Computed values

crystal  symmetry  system  theory  remark  result
MnRuCoGa  No. 160  lattice fixed to that of MnRuIrGa  PBEsol  doubtful  average nearest-neighbour interatomic distance 2.552 angstrom; average nearest-neighbor distance at the 8-coordinate Co site 2.580 angstrom
K$_{6}$OSe$_{2}$  No. 164  -  MACE-MPA-0 (machine-learned potential)  -  ΔH$_{f}$ -1.1 eV per atom
WV$_{3}$C$_{2}$N$_{2}$  No. 187  -  PBEsol  -  net magnetic moment μ 0.1 μ_B/atom
KBiSTe  No. 160  -  LDA  -  mean atomic volume 30 Å³/atom
HfZrVS$_{6}$  No. 146  -  rVV10+SOC  -  net magnetic moment μ 0.1 μ_B/atom
CoCuAl  No. 107  uniaxial strain ∥ [100]: -1.5%  LDA  -  calculated band-gap energy 0.0 eV
C$_{10}$HgMn$_{2}$O$_{10}$  No. 2  external pressure of 3 GPa  HSE06  -  calculated E$_{g}$ (direct) 3.894 eV
ordered Si$_{0.5}$Ge$_{0.5}$O$_{2}$  No. 65  -  SCAN  -  mean atomic volume 9 Å³/atom
MgTi$_{4}$N$_{5}$  No. 71  -  PBEsol  without LO-TO splitting  highest-frequency Γ mode without LO–TO splitting 618 1/cm
Mg$_{4}$CuPdGe$_{2}$  No. 187  -  PET-OMat-S (machine-learned potential)  without LO-TO splitting  highest-frequency Γ mode without LO–TO splitting 297 1/cm
WPtNi$_{2}$Al$_{4}$  No. 160  uniaxial strain ∥ [11-20]: +0.75%  LDA  -  mean density of states in a window of roughly ±0.2 eV centred on E$_{F}$ 0.557 states/eV per atom
PtCu3Al6  P3m1  -  EAM (force field)  -  lowest zone-center optical phonon frequency (negative if imaginary) 38.41 1/cm
Sr4La4Sb3As  Amm2  -  MACE-MPA-0 (machine-learned potential)  -  mean atomic volume 34 Å³/atom
CSe2  Pa-3  -  r2SCAN+rVV10  -  harmonic mean of the directional hole effective masses 1.164 mₑ; G$_{H}$ 3.71 GPa; VRH Young's modulus 9.62 GPa; elastic stiffness constant C$_{11}$ 11.63 GPa; elastic stiffness constant C$_{12}$ 6.07 GPa
VWIr10  Imm2  -  PET-OMat-S (machine-learned potential)  -  bulk modulus K 339 GPa
UPTe  P4/nmm  -  SevenNet-l3i5 (machine-learned potential)  doubtful: it relaxed to a cell whose proportions differ from the given one's by over 8%; without LO-TO splitting  highest-frequency Γ mode without LO–TO splitting 309 1/cm
KB2AsO6  R-3  on the lattice of KB2SbO6  r2SCAN  -  G$_{H}$ 41.58 GPa; VRH Young's modulus 96.82 GPa; elastic stiffness constant C$_{11}$ 216.5 GPa; elastic stiffness constant C$_{12}$ 22.75 GPa; elastic stiffness constant C$_{13}$ 11.17 GPa
GeTiO$_{3}$  No. 99  external pressure of 16 GPa  SevenNet-l3i5 (machine-learned potential)  -  mean atomic volume 11 Å³/atom
In$_{2}$B$_{3}$P$_{4}$Sb  No. 8  -  PBEsol  -  calculated band-gap energy 0.0 eV
MoRuGe  P-6m2  -  MACE-MPA-0 (machine-learned potential)  without LO-TO splitting  highest-frequency Γ mode without LO–TO splitting 247 1/cm
HfFeAl$_{5}$  No. 123  external pressure of 10 GPa  BEEF-vdW  -  mean density of states in a window of roughly ±0.2 eV centred on E$_{F}$ 0.380 states/eV per atom
AgAs2BiSe6  -  sheet, on the lattice of AgP2BiSe6  AM05  doubtful  IP 5.5 eV
ScAgZnAl  No. 216  -  PBEsol  -  ΔH$_{f}$ -0.4 eV per atom
Mn$_{3}$AlB$_{4}$  No. 47  -  PBEsol  -  mean atomic volume 8 Å³/atom
ZrCoGe$_{2}$  No. 129  -  SevenNet-0 (machine-learned potential)  -  G$_{H}$ 41.34 GPa; VRH Young's modulus 109.0 GPa; elastic stiffness constant C$_{11}$ 144.9 GPa; elastic stiffness constant C$_{12}$ 101.7 GPa; elastic stiffness constant C$_{13}$ 67.67 GPa; elastic stiffness constant C$_{33}$ 142.7 GPa
Al1 Li1 O6 Zr2  #25  -  r2SCAN  -  mean atomic volume 13 Å³/atom
InGeTe3  R-3  -1.5% biaxial strain in the (0001) plane  PET-MAD-S 1.6+D3(BJ) (machine-learned potential)  -  total energy per atom referenced to zero strain 3.789 meV per atom; mean biaxial stress (tension positive) -1.332 GPa
Ag$_{3}$PrBi$_{2}$  No. 164  -  MACE-MPA-0 (machine-learned potential)  -  ΔH$_{f}$ -0.2 eV per atom
MnFe2PtNi4  P4/mmm  -  PBEsol+SOC  -  net magnetic moment μ 1.3 μ_B/atom
Na2InBiI6  R3  +0.5% biaxial strain in the (0001) plane  r2SCAN  -  calculated band-gap energy 1.8 eV
Ge$_{6}$Se$_{5}$Te  No. 12  uniaxial strain ∥ [100]: -3%  PBEsol  -  mean atomic volume 22 Å³/atom
In$_{3}$CuO  No. 127  lattice fixed to that of Sc$_{3}$CuO  r2SCAN  -  reflectivity at 589 nm 63.91 %; n(589 nm) 2.384; extinction coefficient at 589 nm 3.869; n(193 nm) 0.890; extinction coefficient at 193 nm 1.781